Task: estimate the r2SCAN result for tetragonal Y<sub>5</sub>Rh<sub>4</sub>Cu [P4/mmm].
Answer: elastic constant C<sub>11</sub> 148 GPa, elastic constant C<sub>12</sub> 96.5 GPa, elastic constant C<sub>13</sub> 71.2 GPa, elastic constant C<sub>33</sub> 169 GPa, elastic constant C<sub>44</sub> 37.3 GPa and elastic constant C<sub>66</sub> 34.3 GPa

Q: What does r2SCAN give for CrB-type tantalum monoboride?
A: The elastic constant C<sub>44</sub> is 217 GPa, the elastic constant C<sub>55</sub> is 280 GPa and the elastic constant C<sub>66</sub> is 250 GPa.

Q: What does r2SCAN give for monoclinic Ca<sub>2</sub>VN<sub>3</sub> [C2/c]?
A: The elastic constant C<sub>11</sub> is 161 GPa, the elastic constant C<sub>12</sub> is 53.3 GPa, the elastic constant C<sub>13</sub> is 62.3 GPa, the elastic constant C<sub>22</sub> is 214 GPa, the elastic constant C<sub>23</sub> is 62.4 GPa and the elastic constant C<sub>33</sub> is 214 GPa.

Q: What does r2SCAN+rVV10 give for C3H5CdNO2S [P212121]?
A: The elastic constant C<sub>11</sub> is 69.1 GPa, the elastic constant C<sub>12</sub> is 29.9 GPa, the elastic constant C<sub>13</sub> is 18.5 GPa, the elastic constant C<sub>22</sub> is 74.4 GPa, the elastic constant C<sub>23</sub> is 21.3 GPa and the elastic constant C<sub>33</sub> is 51.6 GPa.

Task: estimate the r2SCAN+rVV10 result for monoclinic TlSrTaS<sub>4</sub> [P2<sub>1</sub>/m] (remark: elastically unstable).
Answer: elastic constant C<sub>44</sub> 6.5 GPa, elastic constant C<sub>55</sub> 15.6 GPa, elastic constant C<sub>66</sub> -4.0 GPa, elastic constant C<sub>15</sub> -11.0 GPa, elastic constant C<sub>25</sub> -1.0 GPa and elastic constant C<sub>35</sub> 3.2 GPa

Q: What does r2SCAN+rVV10 give for triclinic C<sub>12</sub>H<sub>16</sub>Cl<sub>2</sub>N<sub>2</sub>Si [P-1]?
A: The elastic constant C<sub>44</sub> is 9.0 GPa, the elastic constant C<sub>55</sub> is 9.5 GPa, the elastic constant C<sub>66</sub> is 8.4 GPa, the elastic constant C<sub>14</sub> is 1.3 GPa, the elastic constant C<sub>15</sub> is 2.0 GPa and the elastic constant C<sub>16</sub> is -2.1 GPa.

Task: estimate the r2SCAN result for orthorhombic TiCu<sub>6</sub>Al<sub>6</sub> [Immm].
Answer: elastic constant C<sub>11</sub> 241 GPa, elastic constant C<sub>12</sub> 67.0 GPa, elastic constant C<sub>13</sub> 86.3 GPa, elastic constant C<sub>22</sub> 287 GPa, elastic constant C<sub>23</sub> 59.6 GPa and elastic constant C<sub>33</sub> 265 GPa

Task: estimate the r2SCAN result for monoclinic CaPdSi [P2<sub>1</sub>/c].
Answer: elastic constant C<sub>44</sub> 42.2 GPa, elastic constant C<sub>55</sub> 45.5 GPa, elastic constant C<sub>66</sub> 34.2 GPa, elastic constant C<sub>15</sub> -6.7 GPa, elastic constant C<sub>25</sub> 8.7 GPa and elastic constant C<sub>35</sub> -3.2 GPa

Task: estimate the r2SCAN result for kesterite Ag<sub>2</sub>ZnSiSe<sub>4</sub>.
Answer: elastic constant C<sub>16</sub> 0.1 GPa

Task: estimate the r2SCAN result for monoclinic CaLaAl<sub>3</sub>O<sub>7</sub> [P2<sub>1</sub>].
Answer: elastic constant C<sub>44</sub> 77.3 GPa, elastic constant C<sub>55</sub> 46.6 GPa, elastic constant C<sub>66</sub> 38.3 GPa, elastic constant C<sub>15</sub> 2.1 GPa, elastic constant C<sub>25</sub> 5.4 GPa and elastic constant C<sub>35</sub> -1.3 GPa

Q: What does r2SCAN give for orthorhombic WMoO<sub>6</sub> [Amm2]?
A: The elastic constant C<sub>11</sub> is 363 GPa, the elastic constant C<sub>12</sub> is 101 GPa, the elastic constant C<sub>13</sub> is 81.6 GPa, the elastic constant C<sub>22</sub> is 170 GPa, the elastic constant C<sub>23</sub> is 83.7 GPa and the elastic constant C<sub>33</sub> is 167 GPa.

Q: What does r2SCAN+U give for orthorhombic Ba<sub>3</sub>FeO<sub>5</sub> [Pnma]?
A: The elastic constant C<sub>44</sub> is 23.6 GPa, the elastic constant C<sub>55</sub> is 26.8 GPa and the elastic constant C<sub>66</sub> is 32.6 GPa.

Q: What does r2SCAN give for rhombohedral Sc<sub>4</sub>Pt<sub>3</sub>Sn [R-3m]?
A: The elastic constant C<sub>11</sub> is 171 GPa, the elastic constant C<sub>12</sub> is 122 GPa, the elastic constant C<sub>13</sub> is 91.4 GPa, the elastic constant C<sub>33</sub> is 188 GPa, the elastic constant C<sub>44</sub> is 28.6 GPa and the elastic constant C<sub>14</sub> is 3.1 GPa.

Task: estimate the r2SCAN result for monoclinic Ti<sub>2</sub>V<sub>4</sub>Al<sub>3</sub> [C2/m].
Answer: elastic constant C<sub>11</sub> 240 GPa, elastic constant C<sub>12</sub> 41.6 GPa, elastic constant C<sub>13</sub> 70.1 GPa, elastic constant C<sub>22</sub> 227 GPa, elastic constant C<sub>23</sub> 99.8 GPa and elastic constant C<sub>33</sub> 189 GPa

Q: What does r2SCAN give for cubic VFeRuAl [F-43m]?
A: The elastic constant C<sub>11</sub> is 446 GPa, the elastic constant C<sub>12</sub> is 145 GPa and the elastic constant C<sub>44</sub> is 140 GPa.

Q: What does r2SCAN give for monoclinic Ta<sub>8</sub>Nb<sub>3</sub> [C2/m]?
A: The elastic constant C<sub>44</sub> is 58.5 GPa, the elastic constant C<sub>55</sub> is 56.1 GPa, the elastic constant C<sub>66</sub> is 56.5 GPa, the elastic constant C<sub>15</sub> is -0.2 GPa, the elastic constant C<sub>25</sub> is -0.8 GPa and the elastic constant C<sub>35</sub> is 0.7 GPa.